Simulation summary

crystal, symmetry, functional, remark, total magnetic moment per atom [μB/atom], observed
IrAu4Zn5, No. 38, r2SCAN, -, 0.0, -
BaInAlSe4, Ama2, r2SCAN+rVV10, -, 0.0, -
Ta3Mo3N4, No. 99, r2SCAN, -, 0.0, -
AgFeSe2, No. 26, r2SCAN, -, 0.0, -
BaSrBiS4, No. 8, r2SCAN+rVV10, -, 0.0, -
potassium trifluorochromate(II) (KCrF3), No. 140, r2SCAN+rVV10, -, 0.0, -
ScFe2Co2B4, P42mc, PBE, -, 0.1, -
NaCuO, No. 123, r2SCAN+rVV10, -, 0.0, -
MnAu3, No. 139, PBE, -, 0.0, -
Mg2AlCr3Te8, No. 115, r2SCAN, -, 0.6, -
Mn2TlSbTe, P4mm, r2SCAN, -, 0.0, -
CaNi2Ge2, I4/mmm, r2SCAN+rVV10, -, 0.0, -
Cd3Zn2Al2Te8, No. 22, r2SCAN, -, 0.0, -
L21 Co2TiGa, -, r2SCAN, -, 0.0, saturation moment per atom 0.188 μB (at 4.2 or 5 K)
YNiGa4, No. 63, r2SCAN, -, 0.0, -
Cu3W2Re2O12, C2/m, r2SCAN, -, 0.0, -
LiBeSb, No. 186, HSE06, -, 0.0, -
ScRhBi, No. 190, r2SCAN, -, 0.0, -
Gd2FeB6, No. 51, PBE, -, 1.6, -
Ni2AlSi, No. 26, r2SCAN, -, 0.0, -
SbB3O6, No. 5, r2SCAN+D4, -, 0.0, -
Cr2PuO7, No. 36, r2SCAN, -, 0.0, -
Ba4Ti2O5Cl4, P4/mmm, r2SCAN+U, -, 0.0, -
Li2TiSiO5, P1, r2SCAN, -, 0.0, -
PbCuF6, No. 2, r2SCAN, -, 0.1, -
TlAgW2O8, No. 2, r2SCAN, -, 0.0, -
K2O3(ClO4), No. 31, r2SCAN, the magnetic order is undecided, 0.1, -
Fe3O4, P2/m, r2SCAN+U, -, 0.0, "Fe3O4 (magnetite): saturation moment per atom 0.586 μB (saturation moment per formula unit, 0 K)"
MnFeO2, No. 43, r2SCAN+U, -, 0.0, -
InI3, R-3, r2SCAN+rVV10, -, 0.0, -
Cr2OBr2, No. 70, r2SCAN+rVV10, -, 0.0, -
NaMgCl3, R-3, r2SCAN, -, 0.0, -